First-principles data

With r2SCAN+rVV10, we obtain for the band of the bend of OH bonded to Hf and Si (one mode per cell) at the reacting site before the step O-Hf(OMe)3* + H2O → O-Hf(OH)(OMe)2* + MeOH (earlier: Hf(OMe)4 monomer binds at O-H and loses OMe as MeOH) on Q³ α-cristobalite SiO2(101) surface (4.9 SiOH nm⁻²) (computational cell 1.6 nm² in area) (remark: not checked against measurements) an infrared intensity (per cell, field normal to the surface) of 58 km/mol.